First-principles data

| formula | space group | method | result |
|---|---|---|---|
| tetragonal Zn₃Ni₂Pd | P4/mmm | WC | density of states within about 0.4 eV of the Fermi level 0.371 states/eV per atom |
| tetragonal magnesium indium telluride | I4̄2m | DFT (r2SCAN) | energy of formation -0.64 eV/atom |
| tetragonal PdRuSc₂ | P4/mmm | DFT (PBEsol) | elastic constant C13 92.56 GPa; elastic constant C33 227.7 GPa; elastic constant C44 54.94 GPa; Poisson's ratio (Hill average) 0.307; longitudinal speed of sound in a polycrystal 5.492 km/s; transverse speed of sound in a polycrystal 2.898 km/s |
| monoclinic Sn₂Ge₂S₂TeSe | Pm | DD-RSH-CAM+SOC | calculated band gap 1.08 eV |